Simulation summary

## intermetallic TaIr3Al2 [P4/mmm, No. 123], 10 GPa
TPSS results
near-Fermi-level density of states (DOS, window half-width ≈ 0.2 eV): 0.256 states/eV per atom

## RhSbS [Pmn21, No. 31], uniaxial [100] strain of -1.5%
rSCAN results
near-Fermi-level density of states (DOS, window half-width ≈ 0.2 eV): 0.029 states/eV per atom